Lu4Zr3O12 [P-1], (111) surface by DFT-r2SCAN → surface energy σ 1.01 J/m²
Zn(OH)2 [P212121], (203) surface by r2SCAN+rVV10 (remark: perhaps lowered by a distortion) → surface energy σ 0.70 J/m²
Fe14CoSi [Cmmm], (111) surface by DFT-r2SCAN → surface energy σ 2.47 J/m²
chalcopyrite NaPN2 [I-42d], (110) surface by DFT-r2SCAN → surface energy σ 1.55 J/m²
K2ZnSiTe4 [I-42m], (201) surface by DFT-r2SCAN → surface energy σ 0.29 J/m²
KI [Fm-3m], (100) surface by DFT-r2SCAN → surface energy σ 0.11 J/m²; vs measured: KI (Fm-3m): surface energy = 0.139 J/m² ((001) face, extrapolated to 0 K, cleavage or contact angle)
PaCl$_{5}$ (protactinium pentachloride) [C2/c], (20-1) facet by r2SCAN+rVV10 → surface energy σ 0.13 J/m²
BaHf(BO3)2 [R-3c], (0001) surface by DFT-r2SCAN (remark: may be polar) → surface energy σ 1.80 J/m²
(310)-oriented Gd$_{2}$CdSe$_{4}$ surface [Fd-3m] by r2SCAN+rVV10 → surface energy σ 0.73 J/m²
(0001)-oriented Y$_{3}$IrO$_{6}$ surface [R-3] by DFT-r2SCAN (remark: may be polar) → surface energy σ 1.33 J/m²
(21-31)-oriented V$_{8}$Co surface [R-3] by DFT-r2SCAN → surface energy σ 2.79 J/m²
CoTeO$_{3}$ (cobalt tellurite) [Pnma], (110) facet by DFT-r2SCAN → surface energy σ 0.51 J/m²
Y3CuSnSe7 [#173], (10-12) face by DFT-r2SCAN (remark: may be polar) → surface energy σ 0.58 J/m²
(10-12)-oriented Ta$_{4}$Fe$_{3}$ surface [P6/mmm] by DFT-r2SCAN → surface energy σ 2.82 J/m²
ZrTa3C4 [R-3m], (01-18) surface by DFT-r2SCAN → surface energy σ 1.73 J/m²
(107)-oriented Ca$_{2}$Cu$_{6}$As$_{5}$ surface [I4/mmm] by DFT-r2SCAN → surface energy σ 0.41 J/m²
(111)-oriented LiWRu$_{2}$ surface [Fm-3m] by DFT-r2SCAN → surface energy σ 2.55 J/m²
NaCaCl3 [R-3], (10-14) surface by DFT-r2SCAN → surface energy σ 0.25 J/m²
(110)-oriented LaSiAs$_{3}$ surface [Pna2$_{1}$] by DFT-r2SCAN (remark: perhaps lowered by a distortion) → surface energy σ 0.60 J/m²
(0001)-oriented Ba$_{2}$PI surface [R-3m] by DFT-r2SCAN (remark: may be polar) → surface energy σ 0.75 J/m²
(0001)-oriented MgTi$_{2}$B$_{6}$ surface [P6/mmm] by DFT-r2SCAN → surface energy σ 1.80 J/m²
Sr2SnS4 [Ama2], (100) surface by r2SCAN+rVV10 → surface energy σ 0.59 J/m²
(120)-oriented C$_{4}$N$_{4}$S$_{3}$ surface [P2$_{1}$/m] by r2SCAN+rVV10 → surface energy σ 0.18 J/m²
(100)-oriented Y$_{5}$Al$_{3}$C$_{4}$ surface [P4/mbm] by DFT-r2SCAN → surface energy σ 1.58 J/m²